Calculated properties

r2SCAN+D4+SOC run on FrRbAg2TeSe (C2/m) (remark: doubtful: it includes the strain energy of another functional's geometry) finished: ΔHf = -0.74 eV atom⁻¹
DFT (r2SCAN) run on Ta-Mo-Cu-Pt compound TaMoCuPt (Pmmm) finished: ΔHf = -0.20 eV atom⁻¹
DFT (PBEsol) run on barium niobium oxide (Ba2NbO4) (I4/mmm) finished: ΔHf = -2.87 eV atom⁻¹
AM05 run on In4AlAs2Sb3 (Imm2) (remark: doubtful: it includes the strain energy of another functional's geometry) finished: ΔHf = -0.13 eV atom⁻¹
DFT-LDA run on indium gallium antimonide (In5GaSb6) (P-4m2) finished: ΔHf = -0.10 eV atom⁻¹
hybrid DFT (HSE06) run on Sr2HgMoO6 (I4/m) finished: ΔHf = -2.04 eV atom⁻¹
SevenNet-l3i5 (machine-learned potential) run on ordered BaCd2PSb0.5As0.5 (I4mm) finished: ΔHf = -0.51 eV atom⁻¹
rSCAN run on NbSe3S8 (C2) (remark: doubtful: it includes the strain energy of another functional's geometry) finished: ΔHf = -0.02 eV atom⁻¹